First-principles data

Formula & Symmetry & System & Method & Remark & Result \\
\hline
Si-N bond breaking by H2O in the water-solvated Si(CH$_2$SiH$_3$)(OH)$_2$-NHSiH$_3$ cluster model of SiCN & - & 3 further explicit waters, in pure water, an alternative to the lowest path found, associative path & PBE0-D3(BJ)/SMD//B3LYP-D4 & this method missed its lab check; ωB97M-V's Si-N barriers are far below those from measured etch rates & Gibbs free energy barrier at 25 °C (largest rise from the reactants or any preceding minimum) 94.3 kJ/mol \\
aqueous Si(OH)2-O in the ring Si(OH)2O(SiH2O)2 & - & before any attack on the bond shown by the dash & ωB97M-V/SMD//B3LYP-D4 & - & Wiberg bond order between the central Si and the leaving O 0.71; IAO charge on the central Si atom 1.96 e; charge of the departing O atom in the intrinsic atomic orbital basis -1.02 e; HOMO eigenvalue -10.869 eV; lowest unoccupied MO energy (orbital may be spatially diffuse) 0.649 eV \\
CH$_3$CCH(ads) on Mo$_3$Si(110) with Si termination & - & - & detailed balance with unit sticking on rev-vdW-DF2 & this method missed its lab check on binding energies & base-10 logarithm of the desorption rate constant in s⁻¹ at 200 °C -5.5; base-10 logarithm of the desorption rate constant in s⁻¹ at 300 °C -1.5; base-10 logarithm of the desorption rate constant in s⁻¹ at 400 °C 1.3 \\
Ta$_2$N (tantalum nitride) & P$\bar{3}$m1, No. 164 & Cu randomly substituted for Ta, 3.0 per 100 lattice sites, or 5% of the Ta sites & DFT (PBEsol) & - & RMS atomic displacement from lattice sites 0.09 angstrom; largest principal strain against the perfect crystal at equal volume (in any cell, uncertain by up to 2 points) 1.0 % \\